- reaction Ru(EtCp)(dmpd)* + O* → Ru(CH3C(CH)CHC(CH2)CH3)(EtCp)* + OH* on Ru(0001), dmpd: 2,4-dimethylpentadienyl: optB88-vdW//rev-vdW-DF2 (remark: this method puts whole depositions too far uphill; an adsorbed state has a lower form, perhaps behind a barrier) energy change of the surface reaction, each species adsorbed on its own -2.06 eV
- cyclo[C(CCH)CHCHCHCHCH]* + O* → cyclo[C(CCH)CCHCHCHCH]* + OH* on Mo(110): rev-vdW-DF2 (remark: not checked against measurements) energy change of the surface reaction, each species adsorbed on its own 1.29 eV
- amorphous SiO2 with 4.1 OH per nm², reaction [C2H3O2]* + Ru(dmpd)2 → dmpd* + [C2H3O2]Ru(dmpd) (Ru(dmpd)2 = bis(2,4-dimethylpentadienyl)ruthenium) at a full inhibitor layer of acetic acid (bound by AcOH + OH* → C2H3O2* + H2O; 3.4 per nm²), 1.45 nm² cell: optB88-vdW//r2SCAN+rVV10 (remark: not checked against measurements; one patch of a glass that a learned potential made; the by-product is still bonded; the slab has a lower form) ΔE (separated reactants → intermediate with by-product still attached) -0.28 eV
- reaction SiC* → C* + Si* on Co/Si-terminated CoSi(100): r2SCAN+rVV10//rev-vdW-DF2 (remark: not checked against measurements; the surface itself rearranges; the slab's lower magnetic state isn't used) energy change of the surface reaction, each species adsorbed on its own 0.74 eV
- elementary step CHOH* → COH* + H* over the silicon-terminated (021) facet of C49-phase TiSi2 (axis convention a < c < b): rev-vdW-DF2 (remark: not checked against measurements) energy change of the surface reaction, each species adsorbed on its own -0.01 eV
- NH2/NH-terminated amorphous Si3N4 (4.3 NH2/nm², 4.3 NH/nm²), reaction Ru(tmm)(CO)3 → Ru(tmm)(CO)2* + CO (Ru(tmm)(CO)3 = tricarbonyl(trimethylenemethane)ruthenium) at a full inhibitor layer of benzotriazole (bound by benzotriazole + NH2* → C6H4N3* + NH3; 3.4 per nm²), less one molecule per cell,, 1.16 nm² of surface per supercell: optB88-vdW//r2SCAN+rVV10 (remark: not checked against measurements; its edge-sharing tetrahedra may be unusually reactive; one patch of a glass that a learned potential made; the slab has a lower form) adsorbed-product state energy with respect to the isolated reactants 0.23 eV, reaction energy between isolated reactants and isolated products 0.43 eV